{"compound": "reaction H2* + F* → HF* + H* on Mo(321)", "method": "harmonic transition-state theory on r²SCAN+rVV10//rev-vdW-DF2", "remark": "the same calculation in rev-vdW-DF2 missed its lab check on barriers", "log10 of the site-normalized forward rate constant in s⁻¹ at unit coverages, 200 °C": -3.1, "log10 of the site-normalized forward rate constant in s⁻¹ at unit coverages, 300 °C": -0.3, "log10 of the site-normalized forward rate constant in s⁻¹ at unit coverages, 400 °C": 1.6, "base-10 logarithm of the per-site reverse rate constant in s⁻¹ at 300 °C and unit coverages": 9.5}
{"compound": "*CF3C(O)O → *CF2C(O)O + *F over Ru(0001)", "method": "harmonic transition-state theory on rev-vdW-DF2", "remark": "this method missed its lab check on barriers", "log10 kf(200 °C) in s⁻¹": 2.7, "log10 kf(300 °C) in s⁻¹": 4.5, "log10 kf(400 °C) in s⁻¹": 5.8, "base-10 logarithm of the per-site reverse rate constant in s⁻¹ at 300 °C and unit coverages": 0.9}
{"compound": "reaction Ir(C2H5)(CO)3* + H* → Ir(CO)3* + C2H6* on the Ir(111) surface", "method": "harmonic transition-state theory on rev-vdW-DF2", "remark": "this method missed its lab check on barriers; a ligand is bound by another atom than usual; the barrier may be far too high, as the path may not begin at the reactant's lowest pose; only an estimate, as no saddle converged", "log10 of the site-normalized forward rate constant in s⁻¹ at unit coverages, 200 °C": 1.2, "log10 of the site-normalized forward rate constant in s⁻¹ at unit coverages, 300 °C": 3.4, "log10 of the site-normalized forward rate constant in s⁻¹ at unit coverages, 400 °C": 4.9}
{"compound": "*NH2NH → *NH2N + *H over Rh(211)", "method": "harmonic transition-state theory on rev-vdW-DF2", "remark": "this method missed its lab check on barriers", "log10 kf(200 °C) in s⁻¹": 4.9, "log10 kf(300 °C) in s⁻¹": 6.7, "log10 kf(400 °C) in s⁻¹": 8.0, "base-10 logarithm of the per-site reverse rate constant in s⁻¹ at 300 °C and unit coverages": 3.9}
{"compound": "HCO* → CH* + O* on the Mo/Si-terminated (110) surface of tetragonal MoSi2", "method": "harmonic transition-state theory on optB88-vdW//rev-vdW-DF2", "remark": "the same calculation in rev-vdW-DF2 missed its lab check on barriers", "log10 kf(200 °C) in s⁻¹": 9.3, "log10 kf(300 °C) in s⁻¹": 10.0, "log10 kf(400 °C) in s⁻¹": 10.5, "base-10 logarithm of the per-site reverse rate constant in s⁻¹ at 300 °C and unit coverages": -3.1}
{"compound": "reaction SiC* → C* + Si* on Al-terminated θ-CuAl2(001)", "method": "harmonic transition-state theory on rev-vdW-DF2", "remark": "this method missed its lab check on barriers; the saddle has no imaginary mode on a rigid slab", "log10 kf(200 °C) in s⁻¹": 7.0, "log10 kf(300 °C) in s⁻¹": 7.9, "log10 kf(400 °C) in s⁻¹": 8.6, "base-10 logarithm of the per-site reverse rate constant in s⁻¹ at 300 °C and unit coverages": 4.7}
{"compound": "reaction Mo((CH3)3CN)2(N(CH3)2)2* → Mo((CH3)3CN)(N(CH3)2)2* + (CH3)3CN* on Mo/N-terminated β-Mo2N(001)", "method": "harmonic transition-state theory on optB88-vdW//rev-vdW-DF2", "remark": "the same calculation in rev-vdW-DF2 missed its lab check on barriers; the program warned about an electronic state", "log10 kf(200 °C) in s⁻¹": 0.6, "log10 kf(300 °C) in s⁻¹": 2.8, "log10 kf(400 °C) in s⁻¹": 4.4, "base-10 logarithm of the per-site reverse rate constant in s⁻¹ at 300 °C and unit coverages": 0.9, "reactive sticking coefficient at 300 °C (log10)": 0.0}